We ran rev-vdW-DF2 on r2SCAN+rVV10 geometries on the reaction Si-OH + H2O → Si-OH + H2O of one molecule with one Si-OH bond in amorphous SiO₂ with one OH group per six Si atoms (Si₃₆O₇₅H₆ model) (cleavage of one 1.62 Å bond chosen for a low-lying transition state, between an attacked Si bonded to 4 O and a leaving O bonded to 1 H and 1 Si with a bond angle of 114°) (remark: the same calculation in r2SCAN+rVV10 missed its lab check on reaction energies; the glass is a bond-switching model; an exchange, so it measures only a rearrangement of the glass) and found that its reaction energy (from the free gas and the empty glass, with the by-product removed to the gas, negative if favourable) is -0.08 eV.

We ran DFT (PBEsol) on a single Au adatom on bare GaAs(110) (unreacted with the surface) (remark: the same calculation in r2SCAN+rVV10 missed its lab check) and found that its binding energy against the free atom (positive if bound) is 2.51 eV.

We ran rev-vdW-DF2 on the band of the Si-H stretch of SiH bonded to three Si (4 modes per cell) at the reacting site before the step Si-H* + RuCp2 → Si-Ru(C5H5)* + CpH on Si(100)-(2×1), with one H on each dimer atom (1.2 nm² cell) (remark: not checked against measurements) and found that its infrared intensity (per cell, field normal to the surface) is 70 km/mol.

We ran r2SCAN ΔSCF on r2SCAN+rVV10 geometries on a C atom (in C6H18HfN3; bonded to 3 H and N; C-N 1.45 Å; one of 5 alike) of the adsorbed product of the step Hf(NMe2)4 → Hf(NMe2)3* + NMe2* on pristine Ru(0001) (surface coverage 0.99 nm⁻²) (remark: not checked against measurements; the product may have lower forms; the hole is probably overscreened in this small cell; a charge-transfer final state, so the main line may lie higher) and found that its core-level C 1s binding-energy shift (relative to C bonded to 3 H and N in gaseous Hf(NMe2)4, after adding the adsorbate-free surface's work function) is 0.49 eV and its final-state (screening) part of the C 1s shift (relative to C bonded to 3 H and N in gaseous Hf(NMe2)4, after adding the adsorbate-free surface's work function) is -1.46 eV.

When the removal of one surface atom as H2O(g) on reorganized amorphous SiO₂ surface with fluorine after HF adsorption to a coverage of 2.8 nm⁻² (1.45 nm² slab cell) is calculated with rev-vdW-DF2//r2SCAN+rVV10 (remark: not checked against measurements; a rebuilt layer, which a real surface needn't reach; an upper bound; one patch of a glass that a learned potential made), the removal energy (at the easiest site found, with any ligands taken from the surface) is 0.46 eV.

When an In atom (bonded to 5 O at 2.07 to 2.23 Å) in amorphous In-Zn oxide (In:Zn = 5:1) (defect-free, quenched sample 1) is calculated with LAK on r2SCAN geometries (remark: such values missed their lab check, which had only other elements; a learned potential made the glass), the quadrupole coupling C_Q of ¹¹⁵In is 166 MHz.

We ran HSE06 (partly with r2SCAN force constants) + T-matrix and Boltzmann transport on interstitial Fe in wurtzite AlN (space group P63mc) (charge +2, no free-carrier scattering, 1e20 defects/cm³, averaged over directions) (remark: the same calculation in r2SCAN missed its lab check on dopants that give free carriers; the defect's scattering is probably a little low) and found that its lattice thermal conductivity at 300 K (free paths limited by boundaries to 20 nm) is 27.7 W/(m K), its lattice thermal conductivity at 300 K (free paths limited by boundaries to 100 nm) is 58.2 W/(m K) and its lattice thermal conductivity at 300 K (free paths limited by boundaries to 1000 nm) is 104 W/(m K).

We ran r2SCAN+rVV10 on a shorted capacitor of wurtzite Al0.67Sc0.33N (0001) on Ti-ended TiN(111) and under Al(111) (8 cation planes thick, ordered alloy with zigzag chains of the rarer cation, rock-salt TiN and fcc Al strained to fit the film, abrupt single-domain model, polarized toward the top interface, at the interface that the polarization points away from) (remark: not checked against measurements; the bottom electrode is strained by up to 5.6%) and found that its areal density of contacts from the film's N to the electrode's Ti is 25.3 per nm², its shortest length of contacts from the film's N to the electrode's Ti is 2.23 Å, its mean length of contacts from the film's N to the electrode's Ti is 2.31 Å, its areal density of contacts from the film's Al to the electrode's Ti is 14.5 per nm², its shortest length of contacts from the film's Al to the electrode's Ti is 2.63 Å and its mean length of contacts from the film's Al to the electrode's Ti is 2.86 Å.

When Ta(NMe2)5 adsorbed on bare rutile TiO2(110) (coverage 0.87 per nm², intact) is calculated with r2SCAN+rVV10 (remark: not checked against measurements; the gap nearly closes, so it's sensitive to the cell and method; depends on the slab's thickness), the adsorption energy (negative if bound) is -1.18 eV.

When a C atom (in C5H7O2; bonded to H and 2 C) of reacted acetylacetone (enol) (split into C5H7O2 (on Hf) and H (on N)) on aminated monoclinic HfO₂(001) slab with 3.8 NH₂ and 3.8 OH per nm², both in bridge sites (surface coverage 0.95 nm⁻²) is calculated with r2SCAN on r2SCAN+rVV10 geometries (remark: the surface is metastable, as it has a lower form; other products may be lower), the Bader charge of C (ground state) is 0.06 e, the Bader charge of C (with the core hole, counting its charge) is -1.22 e and the adsorbate's gain of Bader electrons with the core hole (which overstates the charge transfer) is 0.18.

We ran r2SCAN ΔSCF on r2SCAN+rVV10 geometries on a C atom (bonded to H, N and C, and to N of the surface; one of 2 alike) of intact adsorbed pyridine on bare (0001)-oriented β-Si₃N₄ surface (surface coverage 0.67 nm⁻²) (remark: its lab check passed, but had no case like this; the surface is metastable, as it has a lower form) and found that its core-level C 1s binding energy (from the vacuum level of the adsorbate-free surface, calibrated to one measured line) is 291.71 eV.

We ran PBE0-D3(BJ)/SMD//B3LYP-D4 on the aqueous cleavage of the Si-Si bond of SiH2(OH)-SiH2PH2 (a cluster model of phosphorus-doped silicon) by HF (associative attack at 1 molar etchant, with 3 more water molecules included explicitly) (remark: this method missed its lab check) and found that its Gibbs energy barrier at 25 °C (largest rise from the reactants or any minimum reached first) is 85.1 kJ/mol and its log10 of the Eyring rate per bond in s⁻¹ (25 °C, 1 mol/L of etchant) is -2.1.

When the unimolecular decomposition of the free SnCl₄(NH₃) cation to Cl + SnCl₃(NH₃)⁺ is calculated with ωB97M-V//ωB97X-D3(BJ) (remark: not checked against measurements), the dissociation energy at 0 K is 0.39 eV.

We ran RPBE//rev-vdW-DF2 on the reaction Ir(EtCp)(CO)* → Ir(EtCp)* + CO* on Ir(111) and found that its activation barrier from the adsorbed reactant is 0.05 eV.

We ran rev-vdW-DF2//r2SCAN+rVV10 on initially bare Mo(110), after adsorbing 10.7 N per nm² (0.84 nm² cell) (remark: a rebuilt layer, which a real surface needn't reach; r2SCAN+rVV10 missed its lab check on level shifts) and found that its work function is 4.65 eV and its change in work function from the unmodified surface is -0.13 eV.

We ran LAK on r2SCAN geometries on a Zn atom (bonded to 4 O; 2.80 Å from the defect) at interstitial H (charge +1; as a hydroxyl; nearest metals Ga at 2.4 Å, In at 2.4 Å, In at 2.7 Å, Zn at 2.8 Å and Zn at 3.0 Å) in non-crystalline In–Ga–Zn oxide with [In]:[Ga]:[Zn] = 2:1:2 (remark: such values missed their lab check; a learned potential made the glass) and found that its quadrupole coupling C_Q of ⁶⁷Zn is -13.4 MHz.

We ran r2SCAN ΔSCF on r2SCAN+rVV10 geometries on a Ru atom (in C10H9Ru; bonded to 10 C) of reacted RuCp2 (split into C10H9Ru (on Co) and H (on Co)) on pristine Co(0001) (surface coverage 1.19 nm⁻²) (remark: not checked against measurements; other products may be lower; less sure for a transition metal in a compound) and found that its core-level Ru 3d5/2 binding-energy shift (relative to Ru bonded to 10 C in gaseous RuCp2, after adding the adsorbate-free surface's work function) is -0.23 eV, its initial-state part of the Ru 3d5/2 shift (relative to Ru bonded to 10 C in gaseous RuCp2, after adding the adsorbate-free surface's work function) is 1.93 eV and its final-state (screening) part of the Ru 3d5/2 shift (relative to Ru bonded to 10 C in gaseous RuCp2, after adding the adsorbate-free surface's work function) is -2.16 eV.

When an O atom (bonded to 1 In and 3 Zn; 3.92 Å from the defect) at interstitial H (charge +1; as a hydroxyl; nearest metals Zn at 2.4 Å, Zn at 2.6 Å, Zn at 2.6 Å, Zn at 2.6 Å and Zn at 2.7 Å) in a-InZnO (In:Zn = 1:2) is calculated with LAK on r2SCAN geometries (remark: such values missed their lab check; a learned potential made the glass; the structure isn't a minimum in HSE06), the quadrupole coupling C_Q of ¹⁷O is 2.88 MHz.

When gaseous NHBr (name: bromohydridonitrogen) is calculated with ωB97M-V without VV10//ωB97X-D3(BJ) (remark: not checked against measurements), the mean static electronic polarizability is 4.84 Å³.

When an isolated system of one neutral sulfur atom and one neutral strontium atom (ΔE = E_pair − ΣE_atom, lowest electronic state identified) is calculated with scalar-relativistic PBE0 (remark: not checked against measurements), the interaction energy (1.1 Å apart) is 81.04 eV, the interaction energy (1.2 Å apart) is 53.37 eV, the interaction energy (1.3 Å apart) is 35.29 eV, the interaction energy (1.4 Å apart) is 23.78 eV, the interaction energy (1.5 Å apart) is 15.64 eV and the interaction energy (1.6 Å apart) is 10.04 eV.

We ran r2SCAN+rVV10 with HSE06 band edges on lead replacing germanium in alpha-germanium monotelluride (space group R3m) (under the most favourable growth conditions for the dopant, Δμ_Pb = -0.89 eV and Δμ_Ge = 0 eV relative to the elemental phases) (remark: the defect may not keep this charge in a larger cell; not checked against measurements) and found that its formation energy with Fermi level at valence band top (charge -2) is 2.23 eV.

When an O atom (bonded to 1 In and 2 Ga at 1.84 to 2.15 Å) in non-crystalline In–Ga–Zn oxide with [In]:[Ga]:[Zn] = 1:3:2 (undefected host, quenched structure no. 3) is calculated with LAK on r2SCAN geometries (remark: such values missed their lab check; a learned potential made the glass), the quadrupole coupling C_Q of ¹⁷O is 4.98 MHz.

When interstitial F next to interstitial H in monoclinic ZrO2 (space group P21/c) (charge -1, spin 1/2, about C1 symmetry, nucleus: Zr with 7 O at 2.08 to 2.27 Å, 3.24 Å from the atom with the most spin) is calculated with HSE06 hybrid DFT (remark: hardly checked against measurements for such a metal; this charge is never the stable one; the orbital term is left out, and may be large; the isotropic part lacks core polarization), the axial ⁹¹Zr hyperfine coupling b (A∥ = a + 2b) is -5.37 MHz.

We ran rev-vdW-DF2 on CH₃CCC on Co/Si-terminated CoSi₂(110) and found that its shortest bond from adsorbate C to surface Si is 1.89 Å, its shortest bond from adsorbate C to surface Co is 1.97 Å, its longest C-C bond length within the adsorbate is 1.52 Å and its C-H bond length within the adsorbate is 1.10 Å.

When a pseudomorphic Mo film on Au(111) is calculated with rev-vdW-DF2 (remark: the same calculation in r2SCAN+rVV10 missed its lab check on wetting), the energy per atom to add monolayer 1 from the unstrained bulk metal (negative if it wets) is 1.58 eV, the energy per atom to add monolayer 2 from the unstrained bulk metal is -0.23 eV, the energy per atom to add monolayer 3 from the unstrained bulk metal is 0.46 eV, the change in surface energy from the first monolayer, against the bulk metal is 3.42 J/m², the binding energy per atom of the first monolayer against free atoms (positive if bound) is 5.18 eV and the energy per atom to bury the first monolayer under the substrate's top layer is -0.83 eV.

When a surface Ga atom (bonded to 3 O, and to Cl of the adsorbate; 1.3 Å below the adsorbate-free surface's top heavy atom) beside reacted Si2Cl6 (split into Cl5Si2 (on O) and Cl (on Ga)) on amorphous InGaZnO₄ with 6.9 OH groups/nm² (surface coverage 0.86 nm⁻²) is calculated with r2SCAN ΔSCF on r2SCAN+rVV10 geometries (remark: its lab check passed, but had no case like this; one small patch, and a learned potential made the glass; the surface is metastable, as it has a lower form; other products may be lower), the core-level Ga 2p3/2 binding-energy shift (relative to the substrate's own line) is 0.76 eV, the initial-state part of the Ga 2p3/2 shift (relative to the substrate's own line) is 0.52 eV and the final-state (screening) part of the Ga 2p3/2 shift (relative to the substrate's own line) is 0.24 eV.

When carbon replacing silicon in zinc blende Ge₀.₅Si₀.₅ (atoms exchanged with reservoirs of the pure elements) is calculated with rev-vdW-DF2 with HSE06 band edges (remark: not checked against measurements), the formation energy with Fermi level in mid gap is 1.98 eV and the most stable charge with Fermi level in mid gap is 0.00 e.

When an O atom (bonded to 1 In and 2 Zn; 2.72 Å from the defect) at interstitial H (charge -1; as H on metal; nearest metals Zn at 1.7 Å, Zn at 1.7 Å, Ga at 2.8 Å, Zn at 3.0 Å and In at 3.1 Å) in non-crystalline In–Ga–Zn oxide with [In]:[Ga]:[Zn] = 5:1:6 is calculated with r2SCAN meta-GGA (remark: not checked against measurements; a learned potential made the glass; usually not the lowest form at this charge; without the cell's charged background, about 0.2 eV higher per unit of positive charge; with the core hole its sign may differ), the initial-state O 1s binding-energy shift (relative to its element's mean in the defect-free film) is -0.26 eV and the initial-state O 1s binding-energy shift (relative to the same atom without the defect) is -0.21 eV.

When antipolar orthorhombic (Pbca) Hf0.5Zr0.5O2 with In on 12.5% of the cation sites and Nb on 12.5% of the cation sites (stress-free, one quasi-random Hf12Zr12In4Nb4O64 cell) is calculated with r2SCAN meta-GGA (remark: not checked against measurements), the energy relative to the polar Pca21 phase is -8.8 meV per formula unit.

When the bound H–vacancy pair, with the vacancy on the Al site, in tetragonal TiAl₃ (titanium trialuminide) (space group I4/mmm) (minimum-energy Al position, H coordination: 2 Ti + 2 Al) is calculated with PBEsol on rescaled r2SCAN geometries (remark: not checked against measurements), the binding energy of interstitial H to the vacancy (positive if they attract, without zero-point energy) is 0.50 eV and the binding energy of interstitial H to the vacancy (positive if they attract, with zero-point energy from r2SCAN) is 0.54 eV.

We ran ωB97M-V/SMD//B3LYP-D4 on the reaction of HF with GeF₃–SiH₃ (model compound for SiGe) that cleaves the Ge–Si linkage in aqueous solution (associative attack at 1 molar etchant, with 3 more water molecules included explicitly) (remark: this method missed its lab check) and found that its electronic energy of the reactant complex relative to the separated reactants is -34.5 kJ/mol, its electronic energy of the first transition state relative to the separated reactants (Ge-F forms and H transfer) is -32.5 kJ/mol, its electronic energy of the intermediate relative to the separated reactants (adduct) is -50.7 kJ/mol, its electronic energy of the second transition state relative to the separated reactants (Ge-O forms, Ge-Si breaks and H transfer) is 123.9 kJ/mol and its electronic energy of the product complex relative to the separated reactants is -83.4 kJ/mol.

We ran PBE0-D3(BJ) on r2SCAN+rVV10 geometries on the reaction Si-O + HBr → Si-Br + H-O of one molecule with one Si-O bond in OSG network (SiCOH) of composition Si₃₂C₁₆O₄₈H₃₂ whose bridging units are 25% CH₂ (for one representative 1.6 Å Si–O bond, attacked Si coordinated by 4 O, leaving O by 2 Si, Si–O–Si angle 158°) (remark: the same calculation in r2SCAN+rVV10 missed its lab check on reaction energies; the glass is a bond-switching model; the attacked bond doesn't fully break) and found that its reaction energy (from the free gas and the empty glass, negative if favourable) is 1.14 eV.